Simulation summary

compound  symmetry  system  method  remark  result
carbon  Fd-3m, no. 227  Ni at a substitutional site, charge -2, spin 1, about C3v symmetry, nucleus: Ni with 4 C at 1.77 to 1.78 Å, part of the defect and with the most spin  DFT-HSE06  -  net spin on the atom (in its Voronoi cell) 1.199 electrons; net s spin on the atom (in its PAW sphere) 0.005 electrons; net p spin on the atom (in its PAW sphere) 0.123 electrons; net d spin on the atom (in its PAW sphere) 0.985 electrons
polar o-ZrO2 with 6.25% of the cations replaced by Sn  -  film orientation (111), 0% biaxial strain, Zr30Sn2O64 simulation cell, one quasi-random structure  DFT (LDA)  not checked against measurements  lattice constant a 5.219 Å; lattice constant b 5.011 Å; lattice constant c 5.029 Å
O-deficient orthorhombic Pca2_1 ZrO2 with uncompensated vacancies on 1.56% of the O sites  -  (001) film, in-plane strain 0% (biaxial), Zr32O63 cell, uniform P → −P path via the tetragonal structure  HSE06 on r2SCAN+rVV10 geometries  -  calculated band gap (at the transition state) 2.3 eV
clean GaN(10-10) slab  -  Cl atom (in AlCl2; bonded to Al) of reacted AlCl3 (split into AlCl2 (on Ga and N) and Cl (on Ga)), adsorption density 1.01 nm⁻²  PBEsol ΔSCF on r2SCAN+rVV10 geometries  its lab check passed, but had no case like this; other products may be lower  core-level Cl 2p3/2 binding energy (from the vacuum level of the adsorbate-free surface, calibrated to one measured line) 204.40 eV
monoclinic hafnium oxide  P21/c, no. 14  pair made of an Al-on-Hf substitution and a Nb-on-Hf substitution, charge +1, spin 1/2, about C1 symmetry, nucleus: Nb with 7 O at 1.94 to 2.27 Å, part of the defect, 4.04 Å from the atom with the most spin  DD-PBE0 on HSE06 geometries  not checked against measurements; a lower, rearranged state exists  quadrupole coupling eQVzz/h of ⁹³Nb -84.6 MHz
cubic lanthanum oxide  Ia-3, no. 206  B-on-O substitution  DFT-HSE06  r2SCAN misplaces the host's 4f levels; the host's gap may be too narrow  transition level above valence band (+4/+2) 3.43 eV; transition level below conduction band (+4/+2) 1.52 eV
molybdenum disilicide  I4/mmm, no. 139  Mn diffusion by exchange with a vacancy, occupying the Mo lattice site, associated with a missing Mo atom  DFT-r2SCAN  -  Bader charge of Mn (at the transition state) 0.16 e; magnetic moment of Mn (at the transition state) 1.31 μB; relaxation volume (at the transition state) 3.1 Å³; shortest Mn-Si distance (at the transition state) 2.46 Å; shortest Mn-Mo distance (at the transition state) 3.13 Å
adsorbed H2O on Mo(110) with preadsorbed I at 6.2 atoms/nm²  -  supercell area of 1.12 nm²  r2SCAN+rVV10//rev-vdW-DF2  the same calculation in rev-vdW-DF2 missed its lab check on clean surfaces  adsorption energy (negative if bound) -0.60 eV; change in adsorption energy from the clean surface (positive if weaker) 0.19 eV